1. HfZrSiGeO8 (I-4): GGA-PBEsol electron effective mass 1.46 mₑ
2. WMo3S8 (Pmm2), neutral S vacancy (site 3 of 4), 24-atom cell: rev-vdW-DF2 computed widest DOS gap near the Fermi level EF 0.412 eV, computed energy separation between the highest filled and lowest empty states 0.412 eV